- free-standing HfO₂ slab (parent phase: polar orthorhombic Pca21, orientation: (111), cation layers: 8), polar axis c, bare: r2SCAN+rVV10 (remark: not checked against measurements) effective coordination number (ECN) in cation layer 1, counting from the positively polarised face 5.6, effective coordination number (ECN) in cation layer 2, counting from the positively polarised face 6.7, effective coordination number (ECN) in cation layer 3, counting from the positively polarised face 6.6, effective coordination number (ECN) in cation layer 4, counting from the positively polarised face 6.6, effective coordination number (ECN) in cation layer 5, counting from the positively polarised face 6.6, effective coordination number (ECN) in cation layer 6, counting from the positively polarised face 6.6
- InGaZnO₄ in the amorphous phase, In atom (bonded to 5 O; to 6 O without the defect; 2.43 Å from the defect) at an O vacancy (charge +2; the missing O was bonded to 2 In, 1 Ga and 1 Zn; nearest metals Ga at 2.1 Å, In at 2.4 Å, Zn at 2.6 Å, In at 2.8 Å and Zn at 3.2 Å): LAK on r2SCAN geometries (remark: such values missed their lab check, which had only other elements; a learned potential made the glass; includes a lasting rearrangement of the glass) ¹¹⁵In nuclear quadrupole coupling constant (C_Q) 234 MHz
- methylated a-SiO₂ representing SiOCH, with surface densities of 2.8 nm⁻² for Si-CH₃ and 1.4 nm⁻² for OH, inhibitor layer of trichloro(propyl)silane (bound by Si(nPr)Cl3 + H* → SiC3H7Cl2* + HCl), 1.45 nm² cell: r2SCAN+rVV10 (remark: this method missed its lab check on layers' densities and losses; another form might fill its gaps; one patch of a glass that a learned potential made; the slab may have a lower form; this layer may not form) saturated surface coverage, with filling stopped when sites run out or the energy gain per further molecule is more than 0.6 eV below that of the first 0.7 molecules per nm²
- polar orthorhombic Hf₀.₅Zr₀.₅O₂ (space group Pca2₁), (111) film at -2% biaxial strain, one quasi-random Hf16Zr16O64 cell, lowest unconstrained path found for polarization reversal in 32 formula units: r2SCAN+rVV10 saddle-point volume per cation site 32.93 Å^3, calculated E_gap (at the transition state) 4.67 eV
- silicon-I, Sc in an interstitial position (Scᵢ), charge +1, spin 1, about C3v symmetry, nucleus: Si with 4 Si at 2.32 to 2.49 Å and 1 Sc at 2.51 Å, 2.51 Å from the atom with the most spin, mean of 3 alike: PBEsol on HSE06 geometries (remark: the ground state is unsure; the isotropic part lacks core polarization) ²⁹Si isotropic hf coupling (Axx + Ayy + Azz)/3 -29.8 MHz, anisotropic ²⁹Si hyperfine constant b (A∥ = a + 2b) -0.83 MHz